Task: estimate the r2SCAN meta-GGA result for HfMo$_{2}$Nb$_{2}$ (Cmcm).
Answer: permittivity at 633 nm (ε1) -3.0 and permittivity at 633 nm (ε2) 25

Q: What does r2SCAN meta-GGA give for NaO$_{6}$PbTi$_{2}$ (C2/c)?
A: The permittivity at 633 nm (ε1) is 4.8 and the permittivity at 633 nm (ε2) is 0.01.

Q: What does r2SCAN meta-GGA give for Mo$_{3}$Si$_{3}$Ti$_{2}$ (Ibam)?
A: The permittivity at 633 nm (ε1) is -1.5 and the permittivity at 633 nm (ε2) is 24.

Task: estimate the r2SCAN meta-GGA result for Au$_{2}$Ba$_{3}$Zn$_{4}$ (C2/m).
Answer: permittivity at 633 nm (ε1) -9.5 and permittivity at 633 nm (ε2) 11